Calculated properties

isolated Mo adatom on Co(0001) whose top layer contains Zr at a fraction of 1/4 by transition-state theory on RPBE (remark: not checked against measurements; a lower route may have been missed; functionals disagree on its spin; the added element's arrangement is assumed) → rate per path of hopping in the easiest direction (25 °C) 5.4e-06 s⁻¹, rate per path of hopping in the easiest direction (100 °C) 0.022 s⁻¹, rate per path of hopping in the easiest direction (250 °C) 270 s⁻¹, rate per path of hopping in the easiest direction (400 °C) 52000 s⁻¹
amorphous In₂O₃, O atom (bonded to 4 In at 2.15 to 2.30 Å), pristine structure from quench run 1 by r2SCAN (remark: such values missed their lab check; a learned potential made the glass) → quadrupole coupling C_Q of ¹⁷O 2.74 MHz, field-gradient asymmetry η 0.49
In-Ga-Zn oxide (amorphous, 4:2:3 metal atomic ratio), In atom (bonded to 6 O; 2.60 Å from the defect) at interstitial H (charge -1; as a hydroxyl; nearest metals In at 2.6 Å, In at 2.8 Å, Zn at 2.8 Å, In at 2.9 Å and Zn at 3.0 Å) by HSE06 on r²SCAN geometries (remark: such values missed their lab check, which had only other elements; a learned potential made the glass; it may ionize in a larger cell; metals trap two of the electrons, and in HSE06 such forms are almost never as stable as charge +1) → quadrupole coupling C_Q of ¹¹⁵In 204 MHz
Ir(111), with a quarter layer of O in fcc hollows (2×2), O atom (in OH; bonded to H, and to 2 Ir of the surface; donating an H bond to O) of reacted H2O2 (split into 2 × OH (on Ir)), coverage 0.98 per nm² by RPBE ΔSCF on r²SCAN+rVV10 geometries (remark: not checked against measurements; other products may be lower) → core-level O 1s binding-energy shift (relative to O bonded to H and O in gaseous H2O2, after adding the adsorbate-free surface's work function) -5.15 eV
In-Ga-Zn oxide (amorphous, 3:1:2 metal atomic ratio), In atom (bonded to 5 O; 3.93 Å from the defect) at an O vacancy (charge +2; the missing O was bonded to 2 In, 1 Ga and 1 Zn; nearest metals In at 2.1 Å, In at 2.3 Å, Ga at 2.4 Å, Zn at 2.9 Å and Ga at 3.3 Å) by r2SCAN (remark: such values missed their lab check, which had only other elements; a learned potential made the glass; includes a lasting rearrangement of the glass) → quadrupole coupling C_Q of ¹¹⁵In -214 MHz, field-gradient asymmetry η 0.19
1L-MoS₂, one impact of a neutral 25 eV Ar atom, incidence: normal, impact parameters: 1.44 Å and 1.89 Å (two first-layer S atoms), slab temperature: 0 K, depth origin: topmost host atom, positive downward by r²SCAN molecular dynamics (remark: one trajectory, not a mean) → depth of the projectile (at 1.2 fs) -3.42 Å, depth of the projectile (at 7.1 fs) -2.77 Å, depth of the projectile (at 13.1 fs) -2.12 Å, depth of the projectile (at 19.2 fs) -1.48 Å, depth of the projectile (at 26.3 fs) -0.84 Å, depth of the projectile (at 38.3 fs) -0.12 Å
wurtzite GaN [P6₃mc], gallium-site copper, charge +1, spin 3/2, about C3v symmetry, nucleus: Cu with 4 N at 1.96 Å, part of the defect and with the most spin by PBEsol on HSE06 geometries (remark: not checked against measurements) → quadrupole coupling eQVzz/h of ⁶³Cu -2.46 MHz
clean Mo(110), MoCl5 adsorbed on a full inhibitor layer of 1,2,4-triazole (bound by triazole → C2H3N3*; 2.6 per nm²), less one molecule per cell,, cell footprint 1.54 nm², gas pressure set to 10 Pa by transition-state theory on rev-vdW-DF2//r²SCAN+rVV10 (remark: not checked against measurements; with estimated vibrations) → log10 of the equilibrium fractional coverage by the intact molecule, ignoring reactions (400 °C) 0.0
gaseous CoCl2(tmeda), name: dichloro(tetramethylethylenediamine)cobalt by ωB97M-V//ωB97X-D3(BJ) → change in the cation's energy on relaxing from the neutral's geometry -0.32 eV, change in the anion's energy on relaxing from the neutral's geometry -0.22 eV
gas-phase reaction TaCl4(NiPr2) → TaCl4(NHiPr) + propene by r²SCAN-D4//PBE0-D3(BJ) (remark: not checked against measurements) → reaction enthalpy at 298 K 66.2 kJ/mol
O/TiN(100) with 1.4 O atoms nm⁻² adsorbed on the originally clean surface, 0.71 nm^2 surface supercell by r²SCAN+rVV10 (remark: a rebuilt layer, which a real surface needn't reach) → mean Bader charge before the modification (surface Ti bonded to 1 O of the added atoms) 1.84 e, mean Bader charge after the modification (surface Ti bonded to 1 O of the added atoms) 2.01 e, mean length of the intact back bonds to N before the modification (surface Ti bonded to 1 O of the added atoms) 2.118 Å, mean length of the intact back bonds to N after the modification (surface Ti bonded to 1 O of the added atoms) 2.191 Å
BN [F-43m], C on B's site next to a vacancy of B, charge -2 by r2SCAN → Bader charge of N (one atom 0.9 Å from the defect's centre) -1.74 e, Bader charge of N (mean over 2 atoms 2.0 Å from the defect's centre) -1.78 e, Bader charge of N (mean over 2 atoms 2.1 Å from the defect's centre) -2.20 e, Bader charge of B (mean over 2 atoms 2.1 Å from the defect's centre) 2.20 e, Bader charge of B (mean over 2 atoms 2.2 Å from the defect's centre) 2.20 e, Bader charge of N (one atom 2.7 Å from the defect's centre) -1.81 e